DFT results

1. MgRh6Sb4 (space group P-6m2): r2SCAN resistivity times mean free path along worst axis 25.6 ×10⁻¹⁶ Ω m²
2. Ta8W2Ru (space group C2/m): r2SCAN width of hyperbolic range 0.00 eV, mean interband ε2 from 800 to 2500 nm 44
3. InGeO3 (space group C2/c): r2SCAN mean electron effective mass 2.40 m_e
4. CH2ClI (space group Pna2_1): r²SCAN+rVV10 distance to the next valence band 0.00 eV
5. Y4Rh2Ag (space group R-3m): r2SCAN plasma frequency 4.13 eV, rms Fermi velocity 4.83 ×10⁵ m/s, resistivity times mean free path 14.5 ×10⁻¹⁶ Ω m², lowest plasma frequency 3.96 eV, highest plasma frequency 4.21 eV, resistivity times mean free path along best axis 14.1 ×10⁻¹⁶ Ω m²
6. SbB3O6 (space group C2): r2SCAN elastic constant (C11) 222 GPa, elastic constant (C12) 68.7 GPa, elastic constant (C13) 57.9 GPa, elastic constant (C22) 56.2 GPa, elastic constant (C23) 12.0 GPa, elastic constant (C33) 143 GPa
7. TaPt2 (space group Cmcm): r2SCAN interband ε2 (3 eV) 26, interband ε2 (5 eV) 13
8. YCuMnTe3 (space group Cmcm): r²SCAN+rVV10 shifted to the HSE06 gap refractive index at 589 nm (along a) 3.32, refractive index at 589 nm (along b) 3.59, refractive index at 589 nm (along c) 4.13
9. Y2CuAu3 (space group P4mm): r2SCAN states at Fermi level with spin-orbit coupling 0.35 per eV per atom
10. Ca4AsBr5 (space group C2/m): r²SCAN+rVV10 electrons per atom (filled shells, As 4s) 1.8, band centre from the valence band top (filled shells, As 4s) -9.09 eV, electrons per atom (filled shells, As 4p) 5.1, band centre from the valence band top (filled shells, As 4p) -0.85 eV, electrons per atom (filled shells, Br 4p) 5.7, band centre from the valence band top (filled shells, Br 4p) -3.68 eV
11. Fe4Zn (space group Fmmm): r2SCAN states at the Fermi level 0.52 per eV per atom
12. RaPtCm2O5 (space group P4/mbm): r2SCAN electron density of states mass 14 m_e, effective density of conduction states at 300 K 1.3e+21 per cm³, distance to the next conduction band of its spin 0.00 eV, hole mass 5.8 m_e, hole density of states mass 15 m_e, effective density of valence states at 300 K 1.4e+21 per cm³